Computed values

crystal & space group & case & functional & remark & result & experiment \\
\hline
tetragonal AlKSe2 & I4/mcm & +2.4% (001) biaxial strain, out-of-plane dimension fixed & HSE06+BSE & - & reflectance R at λ = 589 nm 16.94 %; index of refraction n for 589 nm light 2.399 & - \\
cubic Fe7CaO12 & Im-3 & - & optPBE-vdW & not the ground state & reflectance R at λ = 589 nm 35.76 %; index of refraction n for 589 nm light 2.635; absorption index k at 589 nm 1.787; index of refraction n for 193 nm light 1.315; absorption index k at 193 nm 1.467 & - \\
AuAgCu6In4 & P3m1 & - & DFT-PBEsol & - & reflectance R at λ = 589 nm 68.68 %; index of refraction n for 589 nm light 2.283; absorption index k at 589 nm 4.287; absorption index k at 193 nm 1.864 & - \\
ferberite (WFeO4) & - & (001)-plane biaxial strain: +2.25% & DFT-PBEsol & doubtful: two programs disagree under PBEsol & reflectance R at λ = 589 nm 26.48 %; absorption index k at 589 nm 0.477; absorption index k at 193 nm 1.370 & - \\
monoclinic As2SSe2 & C2/m & under 1 GPa pressure & r2SCAN+D3(BJ) & - & reflectance R at λ = 589 nm 48.15 %; index of refraction n for 589 nm light 4.795; absorption index k at 589 nm 1.846; index of refraction n for 193 nm light 1.238; absorption index k at 193 nm 2.058 & As2SSe2 (amorphous) at ambient pressure: refractive index = 2.7 (at 1550 nm) \\
tetragonal CoCuLuP2 & I-4m2 & using the LaCuCoP2 cell parameters & DFT-PBEsol & - & reflectance R at λ = 589 nm 42.57 %; index of refraction n for 589 nm light 2.851; absorption index k at 589 nm 2.242; index of refraction n for 193 nm light 1.940; absorption index k at 193 nm 2.323 & - \\
NbZr2TiN2 & Amm2 & - & DFT-PBEsol & - & reflectance R at λ = 589 nm 51.73 %; index of refraction n for 589 nm light 3.357; absorption index k at 589 nm 2.972; index of refraction n for 193 nm light 1.762; absorption index k at 193 nm 2.211 & - \\
hexagonal Al2PtIrMg4 & P-6m2 & under 6 GPa pressure & DFT-PBEsol & - & reflectance R at λ = 589 nm 51.55 %; index of refraction n for 589 nm light 3.189; absorption index k at 589 nm 2.963; absorption index k at 193 nm 1.811 & - \\
tetragonal La5As4Bi & I4/mmm & uniaxial ε_[110] = -3%, ε⊥ = 0 & DFT-PBEsol & - & reflectance R at λ = 589 nm 35.33 %; index of refraction n for 589 nm light 3.121; absorption index k at 589 nm 1.524; index of refraction n for 193 nm light 1.305; absorption index k at 193 nm 2.464 & - \\
tetragonal CdAgCsS2 & I-4m2 & - & rev-vdW-DF2 & - & reflectance R at λ = 589 nm 21.30 %; index of refraction n for 589 nm light 2.667; absorption index k at 589 nm 0.329; index of refraction n for 193 nm light 2.006; absorption index k at 193 nm 1.956 & - \\
orthorhombic InB3N2P2 & Pmm2 & (010)-plane biaxial strain: +3% & AK13 & - & reflectance R at λ = 589 nm 29.44 %; index of refraction n for 589 nm light 2.736; absorption index k at 589 nm 1.246; index of refraction n for 193 nm light 2.971; absorption index k at 193 nm 0.878 & - \\
TaFeGa5 & P4/mmm & -2.25% biaxial strain in the (001) plane, other dimensions held & DFT-PBEsol & - & reflectance R at λ = 589 nm 51.46 %; index of refraction n for 589 nm light 3.339; absorption index k at 589 nm 2.948; index of refraction n for 193 nm light 1.565; absorption index k at 193 nm 3.167 & - \\
TaRu & P4/mmm & +0.75% uniaxial strain along [001] & WC & - & reflectance R at λ = 589 nm 53.12 %; index of refraction n for 589 nm light 4.383; absorption index k at 589 nm 2.901; index of refraction n for 193 nm light 1.208; absorption index k at 193 nm 3.140 & - \\
alpha-PtTi & - & - & DFT-PBEsol & - & reflectance R at λ = 589 nm 49.29 %; absorption index k at 589 nm 2.736; index of refraction n for 193 nm light 1.567; absorption index k at 193 nm 2.445 & - \\
tetragonal ZnAu5Sr & I-4m2 & - & DFT-PBEsol & - & reflectance R at λ = 589 nm 69.64 %; index of refraction n for 589 nm light 1.825; absorption index k at 589 nm 4.008; absorption index k at 193 nm 1.520 & - \\
tetragonal Pd4Pt2TiZr & P4/mmm & - & DFT (r2SCAN) & - & reflectance R at λ = 589 nm 63.63 %; index of refraction n for 589 nm light 5.309; absorption index k at 589 nm 4.312; index of refraction n for 193 nm light 1.044; absorption index k at 193 nm 2.033 & - \\
tetragonal Ni4CoY2Si3 & P-4m2 & [100] axis strained uniaxially by -1% & DFT-PBEsol & - & reflectance R at λ = 589 nm 54.53 %; index of refraction n for 589 nm light 2.353; absorption index k at 589 nm 3.075; index of refraction n for 193 nm light 1.894; absorption index k at 193 nm 1.914 & - \\
cubic PbNi3 & Pm-3m & using the Pd3Pb cell parameters & AM05 & doubtful & reflectance R at λ = 589 nm 47.58 %; index of refraction n for 589 nm light 2.817; absorption index k at 589 nm 2.632; index of refraction n for 193 nm light 0.948; absorption index k at 193 nm 1.877 & - \\
tetragonal IrNb & P4/mmm & uniaxial ε_[001] = +2%, ε⊥ = 0 & MN12-L & - & reflectance R at λ = 589 nm 55.41 %; index of refraction n for 589 nm light 4.427; absorption index k at 589 nm 3.203; index of refraction n for 193 nm light 1.218; absorption index k at 193 nm 2.754 & - \\
rhombohedral Al3AuZr2 & R-3m & - & MS2 & - & reflectance R at λ = 589 nm 52.19 %; index of refraction n for 589 nm light 3.329; absorption index k at 589 nm 3.019; index of refraction n for 193 nm light 1.211; absorption index k at 193 nm 2.587 & - \\
corundum-type V2O3 & - & (11-20)-plane biaxial strain: -1% & DFT (r2SCAN) & - & reflectance R at λ = 589 nm 11.90 %; index of refraction n for 589 nm light 1.763; absorption index k at 589 nm 0.609; index of refraction n for 193 nm light 2.667; absorption index k at 193 nm 1.045 & - \\
MoSn2S2Se4 & P3m1 & at 3 GPa & rev-vdW-DF2 & - & reflectance R at λ = 589 nm 41.96 %; index of refraction n for 589 nm light 4.122; absorption index k at 589 nm 1.475; index of refraction n for 193 nm light 1.589; absorption index k at 193 nm 2.397 & - \\
tetragonal InNi4Lu2Si3 & P-4m2 & - & DFT (r2SCAN) & - & reflectance R at λ = 589 nm 44.76 %; index of refraction n for 589 nm light 2.477; index of refraction n for 193 nm light 1.832; absorption index k at 193 nm 2.298 & - \\
Sn3S2SeTe3 & R3 & - & r2SCAN+D3(BJ) & - & reflectance R at λ = 589 nm 36.45 %; index of refraction n for 589 nm light 3.363; absorption index k at 589 nm 1.460; index of refraction n for 193 nm light 1.246; absorption index k at 193 nm 2.407 & - \\
rhombohedral AgMg2O6Br & R3 & using the Mg2AgO6I cell parameters & SCAN & - & reflectance R at λ = 589 nm 27.38 %; index of refraction n for 589 nm light 2.550; absorption index k at 589 nm 1.201; index of refraction n for 193 nm light 1.168; absorption index k at 193 nm 1.725 & - \\
tetragonal Zn2N & P42/mnm & - & v2-sregTM & - & reflectance R at λ = 589 nm 23.22 %; index of refraction n for 589 nm light 2.142; absorption index k at 589 nm 1.135; index of refraction n for 193 nm light 1.825; absorption index k at 193 nm 1.786 & - \\
orthorhombic ZnAu3 & Immm & using the Au3Al cell parameters & DFT (r2SCAN) & - & reflectance R at λ = 589 nm 74.64 %; index of refraction n for 589 nm light 1.251; absorption index k at 589 nm 3.829; index of refraction n for 193 nm light 1.570; absorption index k at 193 nm 1.524 & - \\
cubic Pt3PdSi8 & Pm-3m & - & DFT-PBEsol & - & reflectance R at λ = 589 nm 44.11 %; absorption index k at 589 nm 2.118; absorption index k at 193 nm 2.210 & - \\
CaCu2TiS4 & I222 & at 3 GPa & DFT-PBEsol & - & reflectance R at λ = 589 nm 32.91 %; index of refraction n for 589 nm light 3.311; absorption index k at 589 nm 1.076; index of refraction n for 193 nm light 1.613; absorption index k at 193 nm 1.586 & - \\
orthorhombic Al2Ti & Cmmm & shear strain of +6.75% between the [001] and [010] directions & DFT-PBEsol & - & reflectance R at λ = 589 nm 55.96 %; index of refraction n for 589 nm light 3.123; absorption index k at 589 nm 3.372; index of refraction n for 193 nm light 1.192; absorption index k at 193 nm 3.119 & - \\
monoclinic SrO4 & P2/m & using the CaO4 cell parameters & rev-vdW-DF2 & - & reflectance R at λ = 589 nm 3.347 %; index of refraction n for 589 nm light 0.703; absorption index k at 589 nm 0.094; index of refraction n for 193 nm light 1.845; absorption index k at 193 nm 0.399 & - \\
orthorhombic Cu2SrSiTe4 & I222 & - & DFT (r2SCAN) & - & reflectance R at λ = 589 nm 31.02 %; index of refraction n for 589 nm light 3.431; absorption index k at 589 nm 0.512; index of refraction n for 193 nm light 1.533; absorption index k at 193 nm 2.121 & - \\